Calculated properties

With LDA, we obtain for a nanosheet of Pb1 S1 Se1 Sn1 a conduction band minimum below the vacuum level of 3.33 eV.

Calculations on the (100) surface plane of Hf1 N1 Nb1 O3 (space group P2₁) (5.0 Å thick film) with PBEsol yield an IP of 6.97 eV.

Calculations on the (010) surface of TiSi (space group Cmmm) (10.3 Å film) with PW91 yield an average DOS within approximately ±0.2 eV of the Fermi level of 0.709 states/eV per atom.

With SevenNet-0 (machine-learned potential), we obtain for the titanium iridium oxide TiIrO₄ (space group Cmmm) a lowest zone-center optical phonon frequency (negative if imaginary) of -142.2 cm-1.

With PBE, we obtain for the (11-20) surface of SnCdTe2 (space group R-3m) (6.5 Å film) (remark: doubtful: it includes the strain energy of another functional's geometry) an E_surf of 0.30 J/m².

With r2SCAN, we obtain for a N_O center in magnesium manganese oxide MgMn₂O₄ (space group I4₁/a) (12.5% N substitution) (remark: not the ground state; doubtful: the cell's symmetry or starting geometry may have kept it from a lower structure) a maximum spin magnetic moment on a single atom of 3.784 Bohr magnetons.

Calculations on a V_Ti⁰ center in TiTaAl₆ intermetallic (space group P4/mmm) (32 atoms per supercell) with PBE yield an average DOS within approximately ±0.4 eV of the Fermi level of 0.316 states/eV per atom.

With rev-vdW-DF2, we obtain for the platinum telluride PtTe (space group R3̄m) an average DOS within approximately ±0.2 eV of the Fermi level of 0.487 states/eV per atom and an avg. Fermi velocity v_F of 7.723 10⁵ m/s.

Calculations on a sheet of SnCuO2 (space group P4mm) (3 layers) with rVV10 (remark: doubtful) yield a mean spacing of neighbouring layers of 4.383 angstrom.

Calculations on a V_O⁰ center (site 3 of 5) in Ge1 O4 Si1 (space group C2) (36-atom simulation cell, with respect to the elemental phases) with PBEsol yield a defect formation energy of 3.83 eV.

With PBE+D3(BJ), we obtain for a nanosheet of tungsten molybdenum sulfide W₂MoS₆ (space group Cm) (2L) (remark: doubtful) an IP of 5.24 eV.

Calculations on the (110) surface of Fe2CoMn (space group P4/mmm) (5.9 Å film) with r2SCAN yield a total magnetic moment per atom of 2.73 μB per atom.

Calculations on the (100) surface plane of zirconium oxide ZrO₂ (space group P4₂/nmc) (10.9 Å thick film) with r2SCAN yield an E_surf of 1.26 J/m². As measured, ZrO2 (tetragonal, P42/nmc) has a mean surface energy of 0.9 J/m² (powder, nanostructure, surface enthalpy, nanocrystalline, area from XRD crystallite size, oxide melt solution calorimetry).

Calculations on a V_Ge⁰ center (site 1 of 6) in Ge6 Si5 Sn1 (space group P3m1) (36-atom simulation cell, with respect to the elemental phases) with PBEsol yield a defect formation energy of 2.57 eV.

Calculations on the (010) surface plane of platinum palladium silicide PtPdSi₂ (space group Pmc2₁) (18.2 Å thick film) with rev-vdW-DF2 (remark: doubtful: it includes the strain energy of another functional's geometry) yield an E_surf of 2.21 J/m².

Calculations on the (110) surface of zinc-blende BP (space group F-43m) (8.0 Å film) with PBE yield an IP of 5.68 eV.

Calculations on the (001) surface plane of ε-FeSi-type NiSi (4.5 Å thick film) with PBEsol yield a mean NN distance of 2.272 angstrom, a film thickness measured between the outermost atomic centers of 2.829 angstrom and a minimum interatomic distance of 2.254 angstrom.

Calculations on a Si_P center (4-fold site) in gamma-P₃N₅ (substituted fraction x = 1/12) with r2SCAN (remark: doubtful) yield a ΔE_sub of 0.62 eV.

With GLLB-SC, we obtain for a nanosheet of Mo2 S2 Se4 W1 (space group Cm) (2L) a calculated E_g^dir of 2.050 eV.

With PBEsol, we obtain for Al3 As3 Ga1 Sb1 (space group Pm) a formation energy of -0.31 eV per atom.

With LDA, we obtain for Al3 As2 B1 Sb2 (space group Pmm2) a calculated energy separation between the highest filled and lowest empty states of 0.041 eV.

With LDA, we obtain for a Mn_Li center in LiCd intermetallic (space group Fd3̄m) (substituted fraction x = 1/16) a cell length a of 6.459 angstrom, a ⟨d⟩ from the doped site to its 8 NNs of 2.798 angstrom and a volume change per atom of -0.797 %.

Calculations on Cd2 Mg1 Se1 Te3 Zn1 (space group P1) with PBEsol yield a formation energy of -0.55 eV per atom.

With PBEsol, we obtain for Cs3KTl4O4 (space group P1) an ε(0) of 11.1.

Calculations on a Ga_Zn center in Mg2 S3 Te1 Zn2 (space group Amm2) (substituted fraction x = 1/8) with PBE yield a ΔE_sub of 1.16 eV.

Calculations on a sheet of Fe2SSe (space group P4mm) (3 layers) with rev-vdW-DF2 (remark: doubtful) yield an average DOS within approximately ±0.2 eV of the Fermi level of 0.628 states/eV per atom.

With SevenNet-0+D3(BJ) (machine-learned potential), we obtain for Al2 As3 Ga2 Sb1 (space group Cm) a G_H of 23.67 GPa, a VRH Young's modulus of 62.94 GPa, a maximum phonon frequency at Γ (simulation cell) of 317.0 cm-1 and an enthalpy of mixing ΔH_mix from the Cm end members GaAlSb₂ and GaAlAs₂ of 2.326 meV atom⁻¹.

Calculations on the (010) surface plane of FeB-type LaSi (space group Pnma) (4.0 Å thick film) with PBE yield a calculated E_g of 0.21 eV. When bulk LaSi (Pnma) is measured, the band gap is 0 eV (metallic, no gap).

Calculations on the (11-20) surface of WC-type NbN (space group P-6m2) (8.8 Å film) with PBEsol yield a work function Φ of 4.16 eV. In the lab, NbN (phase not stated) shows a work function of 3.92 eV.

With revPBE, we obtain for the (112̄0) surface plane of CdZn intermetallic (space group P6̄m2) (7.3 Å thick film) a work function Φ of 3.58 eV.

With PBEsol, we obtain for the mercury barium cobalt oxide HgBa₂CoO₄ (space group P4/mmm) an average volume per atom of 17.5 Å³ per atom.

With r2SCAN, we obtain for Ta substituting for Nb (site 1 of 2) in Nb2VN3 (space group P-6m2) (25% Ta) a cell length a of 2.892 angstrom, a lattice parameter c of 16.80 angstrom, a ⟨d⟩ from the doped site to its 6 NNs of 2.207 angstrom and a volume change per atom of 0.001 %.